Task: estimate the HSE06 ΔSCF on r2SCAN geometries result for an O atom (neighbours Ga at 1.84 Å (which has 4 O), Zn at 1.96 Å (4 O), In at 2.16 Å (5 O), Zn at 2.18 Å (5 O)) in InGaZnO₄ in a low-density amorphous state at 5.53 g/cm³ (pristine, quenched model 6) (remark: not checked against measurements; a learned potential made the glass).
Answer: core-level O 1s binding-energy shift (relative to its element's mean in the defect-free film) 0.24 eV